Simulation summary

r2SCAN meta-GGA run on CdSiNSb (P3m1), under 1 GPa pressure finished: computed band gap E_g = 0.00 eV
DFT (PBEsol) run on HfZrS4 (P21/c) finished: ρ = 5.082 g/cm³, average nearest-neighbor distance = 2.504 Å, a-axis length = 6.764 Å, lattice constant b = 6.257 Å, c lattice constant = 6.762 Å, β angle of the conventional unit cell = 114.7 degrees
DFT (PBE) run on Hg3ZnSSe3 (R3m) (remark: without LO-TO splitting) finished: ω_max(Γ) = 252 1/cm
DFT-LDA run on ordered In0.8Ga0.2Sb (Imm2) finished: heat of formation = -0.11 eV per atom